First-principles data

Compound	Space group	Functional	Result
Ni2Pd4P3	Amm2, No. 38	r2SCAN meta-GGA	nearest neighbours (Ni–P) 2.24 Å; nearest neighbours (Pd–P) 2.37 Å
Y2SeS	R-3m	r2SCAN meta-GGA	nearest neighbours (Y–S) 2.72 Å; nearest neighbours (Y–Se) 2.94 Å
BaSrIn2	Fm-3m, No. 225	r2SCAN meta-GGA	nearest neighbours (Ba–In) 3.61 Å; nearest neighbours (Sr–In) 3.61 Å
IrAu2Zn6	C2/m, No. 12	r2SCAN meta-GGA	nearest neighbours (Zn–Zn) 2.57 Å; nearest neighbours (Ir–Zn) 2.61 Å; nearest neighbours (Au–Zn) 2.66 Å
Ca6Ga5	Immm, No. 71	r2SCAN meta-GGA	nearest neighbours (Ca–Ga) 3.13 Å
CsCe2S6	Amm2	r²SCAN+rVV10	nearest neighbours (S–S) 2.08 Å; nearest neighbours (Ce–S) 2.80 Å; nearest neighbours (Cs–S) 3.55 Å
SrCuAl2	Cmcm, No. 63	r2SCAN meta-GGA	nearest neighbours (Cu–Al) 2.49 Å; nearest neighbours (Sr–Cu) 3.20 Å
Ac3N3Br	R-3, No. 148	r²SCAN+rVV10	nearest neighbours (Ac–N) 2.47 Å; nearest neighbours (Ac–Br) 3.46 Å